According to DFT-r2SCAN, WTiB2 in Amm2 (species: O2) has an energy given off on taking up O2 of 8.26 eV per molecule and a mass that the first step takes up as O2 of 2.8 %. According to DFT-r2SCAN, Sc6As2S in C2/m (species: O2) has an energy given off on taking up O2 of 12.86 eV per molecule and a mass that the first step takes up as O2 of 1.8 %. At the DFT-r2SCAN level, Pt5Lu3 in P-62m (species: O2) shows an energy given off on taking up O2 of 10.16 eV per molecule and a mass that the first step takes up as O2 of 2.1 %. According to DFT-r2SCAN, ZrMo2Al4 in I4/mmm (species: O2) has an energy given off on taking up O2 of 10.44 eV per molecule and a mass that the first step takes up as O2 of 8.2 %.